Computed values

Formula  Case  Functional  Remark  log10 of the net turnover frequency in s⁻¹ at 150 °C, neglecting competing reactions  log10 of the net turnover frequency in s⁻¹ at 250 °C, neglecting competing reactions  log10 of the net turnover frequency in s⁻¹ at 350 °C, neglecting competing reactions
OH-terminated amorphous HfO2 (6.7 OH nm⁻²)  reaction [C4H9S]* + LaCp3 → C5H5* + [C4H9S]La(C5H5)2 (LaCp3 = tris(cyclopentadienyl)lanthanum) at a full inhibitor layer of butanethiol (bound by BuSH + OH* → C4H9S* + H2O; 3.3 per nm²), less one molecule per cell,, 1.19 nm² cell, gas at 10 Pa  transition-state theory on optB88-vdW//r2SCAN+rVV10  not checked against measurements; no saddle was found; one patch of a glass that a learned potential made; the products lie above the transition state; with estimated vibrations  -23.4  -14.9  -10.7